## CsSc13In12Hf5Se36 [P2/m]
r2SCAN+rVV10 results
cell volume per atom: 27.6 Å3/atom

## Na15Cu(CN2)8 [Cm], no spin
DFT (r2SCAN) results
cell volume per atom: 12.7 Å3/atom